DFT results

Task: estimate the LDA result for the (111) surface of PdPt3 (space group Pm-3m) (4.6 Å film) (remark: doubtful: it includes the strain energy of another functional's geometry).
Answer: surface energy 2.11 J/m²

Task: estimate the PBE result for PbSnO<sub>2</sub>(11-20) (space group R3m, #160) (film 5.7 angstroms in thickness).
Answer: surface energy 0.01 J/m²

Q: What does optB88-vdW give for lithium thiogallate(110) (space group I-42d, #122) (film 8.0 angstroms in thickness) (remark: doubtful: it includes the strain energy of another functional's geometry)?
A: The surface energy is 0.67 J/m².

Q: What does PBE give for γ-TaNO(001) (film 19.2 angstroms in thickness) (remark: doubtful: it includes the strain energy of another functional's geometry)?
A: The surface energy is 1.03 J/m².

Task: estimate the PET-OMat-S (machine-learned potential) result for Sn<sub>2</sub>GePb(11-20) (space group P3m1, #156) (film 9.2 angstroms in thickness).
Answer: surface energy 0.32 J/m²

Task: estimate the LDA result for AgInSn(11-20) (space group P3m1, #156) (film 6.7 angstroms in thickness) (remark: doubtful: it includes the strain energy of another functional's geometry).
Answer: surface energy 0.61 J/m²

Q: What does PBEsol give for zinc telluride(110) (space group F-43m, #216) (film 8.7 angstroms in thickness) (remark: doubtful: it includes the strain energy of another functional's geometry)?
A: The surface energy is 0.41 J/m².
When it is measured, the surface energy is 0.56 J/m² ((110) face, fracture energy, fracture experiments).

Task: estimate the LDA result for ordered Hf<sub>0.5</sub>Zr<sub>0.5</sub>N(110) (space group P4/mmm, #123) (film 9.0 angstroms in thickness) (remark: doubtful: it includes the strain energy of another functional's geometry).
Answer: surface energy 1.87 J/m²

Task: estimate the LDA result for the (11-20) surface of NiGe (space group R-3m) (8.4 Å film).
Answer: surface energy 1.02 J/m²

Task: estimate the PBE result for molybdenum phosphide(11-20) (space group P-6m2, #187) (film 8.0 angstroms in thickness) (remark: doubtful: it includes the strain energy of another functional's geometry).
Answer: surface energy 2.48 J/m²

Q: What does PBEsol give for palladium diselenide(100) (space group Pa-3, #205) (film 9.3 angstroms in thickness)?
A: The surface energy is 0.35 J/m².

Task: estimate the r2SCAN result for AlCu<sub>2</sub>InO<sub>4</sub>(11-20) (space group P-3m1, #164) (film 6.2 angstroms in thickness).
Answer: surface energy 0.84 J/m²